First-principles data

Compound; Symmetry; System; Functional; Elastic Debye temperature θ_D [K]
tetragonal AlGaP2; P-4m2, #115; 1 + 1 superlattice; GFN1-xTB (tight binding); 421.8
orthorhombic FeCoPtNi; Pmmm, #47; -; PET-OMat-S (machine-learned potential); 400.4
MgZnCd2Te4; Pmm2; 1 + 1 superlattice; GGA-PBEsol; 178.1
SnMoNi6; Pmm2; 1 + 1 superlattice; PET-OMat-S (machine-learned potential); 390.0
orthorhombic Sc2ZrAs2Se2; Pmmm, #47; -; MACE-MPA-0 (machine-learned potential); 350.6
LaYSc2O6; P-3m1; 1 + 1 superlattice; MACE-MPA-0 (machine-learned potential); 493.1
Cu2TlInSe2S2; C2; 1 + 1 superlattice; PET-OMat-S (machine-learned potential); 218.2
CdMgZn2Se2S2; Cmm2; 1 + 1 superlattice; PET-MAD-S 1.6 (machine-learned potential); 271.9
orthorhombic TiPtSi2; Pmn21, #31; -; PET-OMAD-S (machine-learned potential); 345.7
trigonal Al2Ga2SbAs3; P3m1, #156; 2 + 2 superlattice; GGA-PBEsol; 315.1
monoclinic Au3CuSb4; P2/m, #10; -; PET-OMAD-S (machine-learned potential); 165.2
trigonal Au2AlPbO4; P-3m1, #164; 1 + 1 superlattice; SevenNet-0 (machine-learned potential); 231.4
monoclinic Hf3ZrSiCN2; Pm, #6; 1 + 1 superlattice; PET-MAD-S 1.6 (machine-learned potential); 455.2
trigonal VWSi2C4; P3m1, #156; 1 + 1 superlattice; PET-MAD-S 1.6 (machine-learned potential); 598.7
orthorhombic OsAsP; P21212, #18; 2 + 2 superlattice; GGA-PBEsol; 483.9
TaNbW2C2N2; Pmm2; 1 + 1 superlattice; PET-OMAD-S (machine-learned potential); 599.8
monoclinic In4AsPSb2; Pm, #6; 1 + 1 superlattice; SevenNet-0 (machine-learned potential); 158.7
monoclinic Co2Ir2NiCu3; P2, #3; 1 + 1 superlattice; MACE-MPA-0 (machine-learned potential); 366.2